Relaxed structures from a DFT study of the etch step (*Ge)(*Si)(*SiH)GeH + H2O(g) → (*Ge)(*SiH)GeH(OH) + *SiH (H2O breaking the Ge-Si back bond) on Si0.5Ge0.5(100)-(2×1), with one H on each dimer atom

They can include metastable forms, forms that only their symmetry keeps from distorting, and reference structures, such as a clean host or a free molecule. Many lattices were held, and may come from another functional. Learned potentials proposed many of the starting structures, and made any amorphous part.

A slab (28 Ge, 26 H, 1 O and 28 Si atoms), relaxed in r2SCAN+rVV10 with the first 32 atoms held:
83
Lattice="11.0667 0 0 0 11.0667 0 0 0 25" pbc="T T F"
H 3.598 0.842 6.015
H 9.121 0.841 6.005
H 4.704 1.916 6.021
H 10.257 1.954 6.036
H 0.807 3.582 6.037
H 6.372 3.599 6.016
H 1.93 4.685 6.029
H 7.483 4.721 6.046
H 9.133 6.326 6.044
H 3.584 6.371 6
H 4.724 7.489 6.036
H 10.237 7.505 6.044
H 0.831 9.102 6.049
H 6.342 9.119 6.042
H 1.928 10.234 6.016
H 7.467 10.225 6.018
Ge 2.767 0 6.959
Ge 8.3 0 6.959
Si 0 2.767 6.959
Ge 5.533 2.767 6.959
Ge 2.767 5.533 6.959
Si 8.3 5.533 6.959
Si 0 8.3 6.959
Si 5.533 8.3 6.959
Si 1.383 1.383 8.343
Ge 6.917 1.383 8.343
Si 4.15 4.15 8.343
Ge 9.683 4.15 8.343
Si 1.383 6.917 8.343
Si 6.917 6.917 8.343
Ge 4.15 9.683 8.343
Ge 9.683 9.683 8.343
Si 2.725 2.805 9.675
Si 0.055 5.511 9.704
Ge 5.531 5.539 9.727
Ge 2.753 8.281 9.746
Si 8.255 8.3 9.69
Si 5.549 11.046 9.719
Ge 0 0.045 9.765
Ge 8.332 2.743 9.791
Ge 4.115 1.38 10.994
Ge 9.665 6.897 10.989
Si 1.368 4.124 11.134
Si 6.935 4.169 11.066
Si 1.402 9.708 11.067
Si 9.716 1.4 11.235
Ge 4.164 6.929 11.232
Ge 6.901 9.662 11.177
Ge 5.536 2.777 12.368
Si 8.278 5.544 12.367
Ge 11.052 8.327 12.364
Si 2.778 11.047 12.379
Si 0.042 2.759 12.582
Ge 2.726 5.497 12.615
Ge 8.336 11.059 12.639
Si 5.533 8.312 12.667
Si 1.458 1.284 13.827
Ge 6.821 1.432 13.942
Ge 4.218 4.077 13.95
Ge 9.639 4.233 13.855
Si 6.987 6.839 13.856
Ge 1.291 6.995 13.932
Si 9.784 9.617 13.915
Si 4.085 9.774 13.88
Si 4.991 0.462 15.14
Si 6.075 5.061 15.105
Si 10.539 6.041 15.14
Ge 8.817 7.774 15.113
Ge 2.262 8.88 15.146
Si 0.507 10.594 15.079
Ge 3.254 2.182 15.157
Ge 7.787 3.31 15.167
H 5.352 0.091 16.536
H 5.73 5.453 16.511
H 10.869 5.652 16.542
H 0.153 11.01 16.468
H 2.818 2.537 16.597
H 8.187 2.98 16.624
H 8.408 8.147 16.566
O 5.441 8.37 16.575
H 2.619 8.531 16.598
H 5.31 7.426 16.726
H 6.385 8.498 16.729

A slab (28 Ge, 26 H, 1 O and 28 Si atoms), relaxed in r2SCAN+rVV10 with the first 32 atoms held:
83
Lattice="11.0667 0 0 0 11.0667 0 0 0 25" pbc="T T F"
H 3.598 0.842 6.015
H 9.121 0.841 6.005
H 4.704 1.916 6.021
H 10.257 1.954 6.036
H 0.807 3.582 6.037
H 6.372 3.599 6.016
H 1.93 4.685 6.029
H 7.483 4.721 6.046
H 9.133 6.326 6.044
H 3.584 6.371 6
H 4.724 7.489 6.036
H 10.237 7.505 6.044
H 0.831 9.102 6.049
H 6.342 9.119 6.042
H 1.928 10.234 6.016
H 7.467 10.225 6.018
Ge 2.767 0 6.959
Ge 8.3 0 6.959
Si 0 2.767 6.959
Ge 5.533 2.767 6.959
Ge 2.767 5.533 6.959
Si 8.3 5.533 6.959
Si 0 8.3 6.959
Si 5.533 8.3 6.959
Si 1.383 1.383 8.343
Ge 6.917 1.383 8.343
Si 4.15 4.15 8.343
Ge 9.683 4.15 8.343
Si 1.383 6.917 8.343
Si 6.917 6.917 8.343
Ge 4.15 9.683 8.343
Ge 9.683 9.683 8.343
Si 2.723 2.809 9.674
Si 0.054 5.512 9.705
Ge 5.529 5.536 9.729
Ge 2.751 8.281 9.746
Si 8.257 8.3 9.688
Si 5.55 11.046 9.718
Ge 11.064 0.047 9.765
Ge 8.332 2.744 9.792
Ge 4.116 1.385 10.988
Ge 9.667 6.9 10.991
Si 1.367 4.127 11.139
Si 6.934 4.167 11.068
Si 1.393 9.702 11.066
Si 9.716 1.402 11.238
Ge 4.152 6.918 11.232
Ge 6.906 9.664 11.174
Ge 5.535 2.776 12.371
Si 8.278 5.545 12.366
Ge 11.059 8.316 12.378
Si 2.767 11.055 12.362
Si 0.036 2.768 12.587
Ge 2.717 5.493 12.633
Si 5.532 8.304 12.647
Ge 8.344 11.055 12.642
Si 1.451 1.283 13.825
Si 6.988 6.843 13.849
Si 4.076 9.771 13.842
Ge 6.827 1.431 13.938
Ge 9.634 4.244 13.866
Si 9.783 9.607 13.922
Ge 4.223 4.08 13.954
Ge 1.281 6.977 13.962
Si 4.997 0.44 15.118
Ge 3.263 2.165 15.141
Si 6.073 5.074 15.11
Ge 8.792 7.786 15.136
Ge 2.265 8.875 15.135
Si 0.51 10.591 15.081
Ge 7.779 3.316 15.168
Si 10.516 6.052 15.169
H 5.341 0.027 16.51
H 5.734 5.49 16.509
H 0.168 11.01 16.472
H 2.831 2.508 16.595
H 8.18 2.98 16.623
O 2.657 5.582 16.596
H 10.825 5.646 16.567
H 8.35 8.166 16.568
H 2.675 8.562 16.585
H 2.713 4.635 16.774
H 3.536 5.915 16.81

A slab (28 Ge, 26 H, 1 O and 28 Si atoms), relaxed in r2SCAN+rVV10 with the first 32 atoms held:
83
Lattice="11.0667 0 0 0 11.0667 0 0 0 25" pbc="T T F"
H 3.598 0.842 6.015
H 9.121 0.841 6.005
H 4.704 1.916 6.021
H 10.257 1.954 6.036
H 0.807 3.582 6.037
H 6.372 3.599 6.016
H 1.93 4.685 6.029
H 7.483 4.721 6.046
H 9.133 6.326 6.044
H 3.584 6.371 6
H 4.724 7.489 6.036
H 10.237 7.505 6.044
H 0.831 9.102 6.049
H 6.342 9.119 6.042
H 1.928 10.234 6.016
H 7.467 10.225 6.018
Ge 2.767 0 6.959
Ge 8.3 0 6.959
Si 0 2.767 6.959
Ge 5.533 2.767 6.959
Ge 2.767 5.533 6.959
Si 8.3 5.533 6.959
Si 0 8.3 6.959
Si 5.533 8.3 6.959
Si 1.383 1.383 8.343
Ge 6.917 1.383 8.343
Si 4.15 4.15 8.343
Ge 9.683 4.15 8.343
Si 1.383 6.917 8.343
Si 6.917 6.917 8.343
Ge 4.15 9.683 8.343
Ge 9.683 9.683 8.343
Si 2.717 2.82 9.69
Si 0.057 5.514 9.717
Ge 5.521 5.535 9.723
Ge 2.75 8.276 9.746
Si 8.289 8.286 9.676
Si 5.539 11.053 9.711
Ge 11.064 0.04 9.766
Ge 8.332 2.74 9.79
Ge 4.095 1.377 11.001
Ge 9.689 6.904 11.024
Si 6.922 4.161 11.055
Si 1.382 9.684 11.069
Ge 6.942 9.67 11.105
Si 9.722 1.401 11.233
Si 1.37 4.153 11.177
Ge 4.154 6.923 11.237
Ge 5.509 2.787 12.368
Si 8.276 5.523 12.35
Ge 11.065 8.34 12.443
Si 2.745 11.026 12.372
Si 0.047 2.747 12.595
Si 5.621 8.301 12.559
Ge 8.314 11.065 12.609
Ge 2.716 5.544 12.703
Si 4.211 9.778 13.722
Ge 9.6 4.19 13.842
Si 6.979 6.813 13.825
Si 1.446 1.244 13.855
Ge 6.81 1.438 13.919
Si 9.704 9.624 13.923
Ge 4.206 4.067 13.982
Ge 1.245 7.021 14.088
H 3.37 8.833 14.504
Si 5.002 0.436 15.105
Si 6.055 5.071 15.124
Si 10.443 5.991 15.139
Ge 8.75 7.763 15.129
Ge 3.251 2.145 15.17
Ge 7.755 3.302 15.168
Si 0.28 10.732 15.17
Ge 1.415 8.712 15.948
H 10.791 0.32 16.392
H 5.732 5.504 16.514
H 10.742 5.588 16.543
H 3.608 9.302 16.485
H 5.362 11.041 16.479
H 2.84 2.467 16.623
H 8.174 2.948 16.611
H 8.299 8.133 16.559
H 0.458 8.135 17.016
O 2.88 8.891 16.964

A slab (28 Ge, 26 H, 1 O and 28 Si atoms), relaxed in r2SCAN+rVV10 with the first 32 atoms held:
83
Lattice="11.0667 0 0 0 11.0667 0 0 0 25" pbc="T T F"
H 3.598 0.842 6.015
H 9.121 0.841 6.006
H 4.704 1.916 6.021
H 10.257 1.954 6.036
H 0.807 3.582 6.037
H 6.372 3.599 6.017
H 1.93 4.685 6.029
H 7.483 4.721 6.046
H 9.133 6.326 6.044
H 3.584 6.371 6
H 4.724 7.488 6.036
H 10.237 7.505 6.044
H 0.831 9.102 6.049
H 6.342 9.119 6.042
H 1.928 10.234 6.017
H 7.467 10.225 6.018
Ge 2.767 0 6.959
Ge 8.3 0 6.959
Si 0 2.767 6.959
Ge 5.533 2.767 6.959
Ge 2.767 5.533 6.959
Si 8.3 5.533 6.959
Si 0 8.3 6.959
Si 5.533 8.3 6.959
Si 1.383 1.383 8.343
Ge 6.917 1.383 8.343
Si 4.15 4.15 8.343
Ge 9.683 4.15 8.343
Si 1.383 6.917 8.343
Si 6.917 6.917 8.343
Ge 4.15 9.683 8.343
Ge 9.683 9.683 8.343
Si 2.716 2.821 9.688
Si 0.056 5.514 9.716
Ge 5.521 5.534 9.726
Ge 2.749 8.275 9.748
Si 8.288 8.287 9.677
Si 5.539 11.053 9.711
Ge 11.063 0.04 9.768
Ge 8.332 2.74 9.791
Ge 4.096 1.38 10.998
Ge 9.686 6.901 11.023
Si 6.921 4.159 11.059
Si 1.386 9.688 11.073
Ge 6.94 9.671 11.106
Si 9.72 1.4 11.236
Si 1.368 4.152 11.176
Ge 4.156 6.924 11.239
Ge 5.507 2.784 12.373
Si 8.274 5.522 12.355
Ge 11.06 8.341 12.438
Si 2.757 11.025 12.372
Ge 8.302 0.005 12.613
Si 0.046 2.747 12.596
Si 5.615 8.308 12.563
Ge 2.719 5.538 12.701
Si 4.201 9.768 13.741
Si 1.453 1.246 13.849
Ge 9.592 4.184 13.848
Si 6.972 6.814 13.823
Ge 6.785 1.425 13.933
Si 9.694 9.623 13.917
Ge 4.201 4.061 13.986
Ge 1.232 7.006 14.077
H 3.332 8.805 14.455
Si 4.99 0.407 15.139
Si 6.05 5.071 15.123
Si 10.432 5.99 15.144
Ge 8.742 7.764 15.128
Ge 3.253 2.134 15.182
Ge 7.743 3.295 15.168
Si 0.279 10.728 15.151
Ge 1.445 8.725 15.889
H 10.813 0.296 16.395
H 5.73 5.506 16.514
H 5.388 11.05 16.508
H 2.822 2.473 16.627
H 8.166 2.954 16.615
H 10.738 5.595 16.551
H 8.295 8.136 16.559
O 3.011 9.031 16.744
H 0.55 8.157 17.03
H 2.908 8.797 17.673
